gas-phase dissociative electron attachment e⁻ + Y(NH2)(NEtMe)2 → Y(NEtMe)2 + NH2⁻ by PBE0-D3(BJ)//ωB97X-D3(BJ) (remark: not checked against measurements) → thermochemical threshold E_th(0 K) 3.47 eV
(110)-oriented rutile TiO2 with a bare surface, etch step *TiF + HF(g) → *TiF-F + H (on 1 O) (HF splitting its H-F bond; once the site has reacted with 1 HF), periodic surface cell, 1.15 nm² in area by r2SCAN+rVV10 (remark: sensitive to the slab's thickness) → r(Ti-F) at the TS, bond formed 2.67 Å, r(F-H) at the TS, bond broken 0.97 Å, lower bound for the TS imaginary mode (magnitude) 120 cm-1
reaction Cu(hfac)(vtms)* + H* → Cu(vtms)* + Hhfac* on Cu(111), Hhfac: hexafluoroacetylacetone (enol), hfac: hexafluoroacetylacetonate, vtms: vinyltrimethylsilane, SiC5H12 by optB88-vdW//rev-vdW-DF2 (remark: the same calculation in rev-vdW-DF2 missed its lab check; the saddle is only one stage's, and another may be higher; DFT didn't follow the whole path) → activation barrier with respect to the separately adsorbed reactants 0.93 eV
NbB2 in #191, F_i migration, highest-energy transition state of (001) in-plane migration, F neighboring 2 B by r2SCAN (remark: the real crystal is probably full of vacancies, unlike this ideal one; rough, from a coarse k-mesh) → relaxation volume 14.0 Å^3